Simulation summary

Within CHGNet 0.3.0 (machine-learned potential), chalcopyrite silver gallium ditelluride (+1% uniaxial strain along [110], other dimensions held) (remark: doubtful: it relaxed to a cell whose proportions differ from the given one's by over 8%) is found to have a ΔE vs. the undeformed cell of 0.481 meV per atom and an applied uniaxial stress (σ > 0 for tension) of 0.500 GPa.

Within CHGNet 0.3.0+D3(BJ) (machine-learned potential), CuBaSb (P6_3/mmc) (+1.5% biaxial strain in the (10-10) plane) is found to have a ΔE vs. the undeformed cell of 1.600 meV per atom and a ⟨σ∥⟩ (tension positive) of 0.649 GPa.